Simulation summary

1. HgMg3Te2Se2 (space group Cmm2): LAK volume 31.4 Å³/atom
2. Zn2SSe (space group P-4m2): MACE-MPA-0 (machine-learned potential) lowest optical phonon at the zone centre (negative if imaginary) 60.70 cm⁻¹